Within rev-vdW-DF2, the band of the twist of GeH2 bonded to two Si (mixed with the wag of GeH2 bonded to two Si; one mode per cell) at the reacting site before the step Cl* + H* → HCl(g) (with one atom from each of two neighbouring top atoms that aren't dimerised (SiH-Cl and GeH-H); each site atom also has an outer H) on otherwise hydrogen-saturated 2×1 silicon (001) surface (2.4 nm² cell) (remark: not checked against measurements) is found to have an IR band intensity per simulation cell (electric field along the surface normal) of 0.0 km/mol.

Within DFT-PBEsol, the band of the bend of OH bonded to Si (the highest in wavenumber of 4 such; one mode per cell) on amorphous SiO2 surface with 4.1 OH groups per nm² (1.5 nm² cell) (remark: not checked against measurements; one small patch, and a learned potential made the glass; rough, from few k-points) is found to have an absolute IR intensity A per cell (E ∥ surface, both directions summed) of 200 km/mol.